{"formula": "trigonal BaAlGeH", "sg": "P3m1, No. 156", "xc": "r²SCAN", "Ba-site V_zz [×10²¹ V/m²]": 2.90, "EFG asymmetry parameter η at the Ba site": 0.00, "magnitude of C_Q(Ba) [MHz]": 16.5, "max. NQR freq. (Ba) [MHz]": 8.26, "Al-site V_zz [×10²¹ V/m²]": 0.83, "EFG asymmetry parameter η at the Al site": 0.00}
{"formula": "tetragonal Y2MnCuC", "sg": "P4/mmm, No. 123", "xc": "r²SCAN", "Cu-site V_zz [×10²¹ V/m²]": 0.45, "EFG asymmetry parameter η at the Cu site": 0.00, "magnitude of C_Q(Cu) [MHz]": 2.40, "max. NQR freq. (Cu) [MHz]": 1.20, "C-site V_zz [×10²¹ V/m²]": -1.20, "EFG asymmetry parameter η at the C site": 0.00}
{"formula": "tetragonal CaMg2Ge", "sg": "P4/nmm, No. 129", "xc": "r²SCAN", "Ca-site V_zz [×10²¹ V/m²]": 1.68, "EFG asymmetry parameter η at the Ca site": 0.00, "magnitude of C_Q(Ca) [MHz]": 1.66, "max. NQR freq. (Ca) [MHz]": 0.355, "Ge-site V_zz [×10²¹ V/m²]": 6.73, "EFG asymmetry parameter η at the Ge site": 0.00}
{"formula": "rhombohedral K4RuH6", "sg": "R-3c, No. 167", "xc": "r²SCAN", "Ru-site V_zz [×10²¹ V/m²]": 0.083, "EFG asymmetry parameter η at the Ru site": 0.00, "magnitude of C_Q(Ru) [MHz]": 0.924, "max. NQR freq. (Ru) [MHz]": 0.277, "H-site V_zz [×10²¹ V/m²]": 0.77, "EFG asymmetry parameter η at the H site": 0.07}